Computed values

Q: What does HSE06 on r2SCAN geometries give for a Ga atom (bonded to 4 O; 2.97 Å from the defect) at an O vacancy holding one H (charge -1; as H on metal; the missing O was bonded to 2 In and 2 Zn; nearest metals Zn at 2.1 Å, In at 2.2 Å, In at 2.3 Å, Zn at 2.3 Å and Ga at 3.4 Å) in amorphous InGaZnO4 with a low mass density of 5.24 g cm⁻³ (remark: such values missed their lab check; a learned potential made the glass; it may ionize in a larger cell; metals trap two of the electrons, and in HSE06 such forms are almost never as stable as charge +1)?
A: The quadrupole coupling C_Q of ⁷¹Ga is 15.5 MHz.